Calculated properties

crystal & case & theory & remark & result \\
\hline
α-cristobalite SiO2(101) with 4.9 single silanols per nm² & band of the antisymmetric C-H stretch of CH3 bonded to N (the higher in wavenumber of 2 such; 10 modes per cell) at the reacting site after the step Al-O-H* + Hf(NMe2)4 → Al-O-Hf(NMe2)3* + HNMe2 (earlier: AlMe3 monomer binds at O-H and loses Me as CH4, then H2O replaces the grafted group's Me with OH, releasing CH4 (twice)), 1.6 nm² cell & r2SCAN+rVV10 & such values missed their lab check in r2SCAN+rVV10; the product may have lower forms & harmonic wavenumber (intensity-weighted mean) 3019 cm-1; anharmonic wavenumber (Morse estimate) 2889 cm-1; harmonic wavenumber with D in place of H 2235 cm-1 \\
Ir(111), with a quarter layer of O in fcc hollows (2×2) & band of the antisymmetric Ru-C stretch of CH bonded to two C and Ru (mixed with the symmetric Ir-C stretch of CH bonded to two C and Ir; skeletal bend at CH bonded to two C and Ru; 2 modes per cell) at the reacting site after the step RuCp2 → Ru(C5H5)* + C5H5*, 1.0 nm² cell & r2SCAN+rVV10 & such values missed their lab check in r2SCAN+rVV10; the product may have lower forms & harmonic wavenumber (intensity-weighted mean) 357 cm-1; harmonic wavenumber with D in place of H 346 cm-1 \\